Calculated properties

r2SCAN-D4//ωB97X-D3(BJ) gives the gas-phase dissociative ionization e⁻ + Zr(MeCp)Me(OMe) → ZrMe(OMe)⁺ + MeCp + 2 e⁻ (remark: not checked against measurements) an E_th (thermochemical, 0 K) of 10.24 eV.
r2SCAN+rVV10 gives t-phase HfO2 (P42/nmc) with 3.12% Mg (cation-site basis) and 1.56% compensating O vacancies (O-site basis) (epitaxial constraint: polar phase (111), biaxial strain -2%, orientation of lowest energy for this phase, 1 SQS, Hf31MgO63) (remark: the tetragonal cell is distorted, and is tetragonal only on average) an average Bader charge per Mg atom of 1.77 e, an average Bader charge per Hf atom of 2.73 e and an average Bader charge per O atom of -1.37 e.